Computed values

BiInSe$_{3}$ (R3m), 300 K by r2SCAN+rVV10 -> frequency below which heat is carried in 100 nm grains (50%) 37 cm-1, frequency below which heat is carried in 100 nm grains (90%) 104 cm-1
Cs$_{3}$(NH$_{3}$)$_{4}$F$_{3}$ (I$\bar{4}$3d), electrons in the conduction band by HSE06 + SOC -> highest power factor over relaxation time (300 K) 2.8 ×10¹⁰ W/(m K² s), highest power factor over relaxation time (600 K) 7.6 ×10¹⁰ W/(m K² s), highest power factor over relaxation time (900 K) 14 ×10¹⁰ W/(m K² s)
CuMg$_{14}$AlO$_{16}$ (Pmmm), positive charge carriers (holes) by HSE06 + SOC -> Seebeck coefficient at 300 K (doping 1e+18 per cm³) 681 μV/K, Seebeck coefficient at 300 K (doping 1e+19 per cm³) 483 μV/K, Seebeck coefficient at 300 K (doping 1e+20 per cm³) 283 μV/K, Seebeck coefficient at 300 K (doping 1e+21 per cm³) 74 μV/K
La$_{4}$N$_{2}$Te$_{3}$ (Pnma) by r2SCAN+rVV10 -> rms displacement at 298 K (La, a) 0.091 Å, rms displacement at 298 K (La, b) 0.091 Å, rms displacement at 298 K (La, c) 0.090 Å, rms displacement at 298 K (N, a) 0.099 Å, rms displacement at 298 K (N, b) 0.088 Å, rms displacement at 298 K (N, c) 0.099 Å